Sn<sub>6</sub>SSe<sub>5</sub> in Amm2, No. 38, (001) plane strained biaxially by -1%; rev-vdW-DF2; longest Sn bond length in the first coordination shell: 3.015 angstrom; (001) out-of-plane strain: 0.275 %
Au3Ag3Sn2 in Pmm2, at 2.5 GPa; PBEsol; longest Sn bond length in the first coordination shell: 3.034 angstrom; change in cell volume: -2.263 %
SnPbGe<sub>2</sub> in Pmm2, No. 25, uniaxially strained by -1.6% along [001]; PBE; longest Sn bond length in the first coordination shell: 2.899 angstrom; average transverse strain: 0.601 %
SnSi<sub>5</sub>Ge<sub>6</sub> in Cm, No. 8, uniaxially strained by +2.4% along [100]; PBE; longest Sn bond length in the first coordination shell: 2.677 angstrom; average transverse strain: -0.370 %
Sr<sub>2</sub>ZrSnO<sub>6</sub> in C2/m, No. 12, (001) plane strained biaxially by -0.75%; PBE; longest Sn bond length in the first coordination shell: 2.090 angstrom; (001) out-of-plane strain: 0.561 %
SnGeSi in Imm2, No. 44, (100) plane strained biaxially by +1.6%; r2SCAN; longest Sn bond length in the first coordination shell: 2.775 angstrom; (100) out-of-plane strain: -0.768 %
ordered Sn<sub>0.5</sub>Ge<sub>0.25</sub>Si<sub>0.25</sub>O<sub>2</sub> in Cmmm, No. 65; PBEsol; longest Sn bond length in the first coordination shell: 2.079 angstrom
SnSi<sub>5</sub>C<sub>6</sub> in C2, No. 5, at 5 gigapascals; r2SCAN; longest Sn bond length in the first coordination shell: 2.114 angstrom; change in cell volume: -2.261 %
SnPtS<sub>4</sub> in C2/m, No. 12, uniaxially strained by -1.5% along [001]; PBE+D3(BJ); longest Sn bond length in the first coordination shell: 2.581 angstrom; average transverse strain: 0.559 %
MgSn<sub>2</sub>GeO<sub>4</sub> in Cm, No. 8, at 2 gigapascals; rev-vdW-DF2; longest Sn bond length in the first coordination shell: 2.353 angstrom; change in cell volume: -5.035 %
alpha-BaSnP<sub>2</sub>O<sub>8</sub>, uniaxially strained by -1.5% along [010]; PBE; longest Sn bond length in the first coordination shell: 2.075 angstrom; average transverse strain: 0.606 %
ordered Sn<sub>0.1</sub>Ge<sub>0.9</sub> in Imm2, No. 44; PBEsol; longest Sn bond length in the first coordination shell: 2.629 angstrom
Au4In3Sn in Pmm2, -3% biaxial strain in the (010) plane; PBE; longest Sn bond length in the first coordination shell: 3.039 angstrom
lead tin tetrafluoride (PbSnF<sub>4</sub>) in C222<sub>1</sub>, No. 20; r2SCAN; longest Sn bond length in the first coordination shell: 2.281 angstrom
Li<sub>7</sub>Sn<sub>2</sub> in Cmmm, No. 65; r2SCAN; longest Sn bond length in the first coordination shell: 3.425 angstrom
Hf4ZnSn in C2/m, +1.5% biaxial strain in the (001) plane; PBEsol; longest Sn bond length in the first coordination shell: 3.701 angstrom; (001) out-of-plane strain: -1.405 %
Si<sub>3</sub>Ge<sub>2</sub>Sn in Imm2, No. 44, (001) plane strained biaxially by +2.4%; r2SCAN; longest Sn bond length in the first coordination shell: 2.610 angstrom; (001) out-of-plane strain: -1.811 %
ordered Sn<sub>0.125</sub>Ge<sub>0.875</sub> in Pmm2, No. 25, (001) plane strained biaxially by +1.6%; PBE; longest Sn bond length in the first coordination shell: 2.827 angstrom; (001) out-of-plane strain: -0.794 %
beta-stannous selenide, (010) plane strained biaxially by -0.8%; rev-vdW-DF2; longest Sn bond length in the first coordination shell: 3.002 angstrom; (010) out-of-plane strain: 0.196 %
α-SnCN2H5I3 in Amm2; r2SCAN; longest Sn bond length in the first coordination shell: 3.857 angstrom
PbSnBi<sub>2</sub> in P3m1, No. 156, (0001) plane strained biaxially by +1.5%; PBE (remark: doubtful); longest Sn bond length in the first coordination shell: 3.694 angstrom
Ag<sub>2</sub>PdSn in Pm, No. 6, (100) plane strained biaxially by -1%; r2SCAN; longest Sn bond length in the first coordination shell: 3.220 angstrom; (100) out-of-plane strain: 1.422 %
Ca2AgSn in Amm2, -2.4% uniaxial strain along [001]; PBEsol; longest Sn bond length in the first coordination shell: 3.209 angstrom; average transverse strain: 1.638 %
PtCu<sub>5</sub>Sn<sub>6</sub> in C2/m, No. 12, (001) plane strained biaxially by +2%; PBEsol; longest Sn bond length in the first coordination shell: 2.785 angstrom; (001) out-of-plane strain: -1.724 %